[DFT-r2SCAN] trigonal CrLiO4Rb in No. 159: calculated band gap E_g = 3.27 eV
[r2SCAN+rVV10] PbFCl-type FIPb (remark: without LO-TO splitting): highest Γ-point phonon frequency = 271 cm⁻¹
[DFT-r2SCAN] rhombohedral Ba3O4Zn in No. 167: rms vibrational amplitude of barium along a single axis at T = 0 K = 0.038 angstrom, rms vibrational amplitude of zinc along a single axis at T = 0 K = 0.045 angstrom, rms vibrational amplitude of oxygen along a single axis at T = 0 K = 0.068 angstrom
[r2SCAN+rVV10] rhombohedral K3SbSe4 in No. 161: rms vibrational amplitude of potassium along a single axis at T = 0 K = 0.072 angstrom, rms vibrational amplitude of antimony along a single axis at T = 0 K = 0.041 angstrom, rms vibrational amplitude of selenium along a single axis at T = 0 K = 0.053 angstrom
[HSE06 + spin-orbit coupling] orthorhombic FNbO2 in No. 46, electrons in the conduction band: absolute Seebeck coefficient S(T = 600 K) at doping level N = 1e+18 cm⁻³ = -660 μV K⁻¹, absolute Seebeck coefficient S(T = 600 K) at doping level N = 1e+19 cm⁻³ = -462 μV K⁻¹, absolute Seebeck coefficient S(T = 600 K) at doping level N = 1e+20 cm⁻³ = -264 μV K⁻¹, absolute Seebeck coefficient S(T = 600 K) at doping level N = 1e+21 cm⁻³ = -82 μV K⁻¹
[DFT-r2SCAN] pseudowollastonite-type BaGeO3 in No. 15, calculated at 600 K: κ_lat (a axis) = 1.1 W/mK, κ_L,b = 1.2 W/mK, c-axis lattice thermal conductivity = 1.6 W/mK
[DFT-HSE06] clinopyroxene CaCoGe2O6: ε_∞ = 3.37, index of refraction (n) = 1.84, birefringence Δn = 0.040, R (below E_g) = 0.087, electronic polarizability = 12.6 Å³ per formula unit
[DFT-r2SCAN] monoclinic GeRuTe in No. 14 (remark: without LO-TO splitting): highest Γ-point phonon frequency = 258 cm⁻¹
[r2SCAN+rVV10] tetragonal In2Se2Te in No. 109, calculated at 300 K: κ_lat (a axis) = 1.3 W/mK, κ_L,b = 1.3 W/mK, c-axis lattice thermal conductivity = 1.2 W/mK
[r2SCAN + spin-orbit coupling] tetragonal AsErOZn in No. 129: n_i at 900 K = 2.8e+16 per cm³
[DFT-r2SCAN] NiAs-type BiNi: energy of the highest-frequency phonon mode = 26 meV
[r2SCAN+U] manganotantalite (MnO6Ta2), calculated at 600 K: lattice thermal conductivity along the a axis within a single 100 nm grain = 2.0 W/mK, lattice thermal conductivity along the b axis within a single 100 nm grain = 2.2 W/mK, c-axis lattice thermal conductivity of a single 100 nm grain = 3.3 W/mK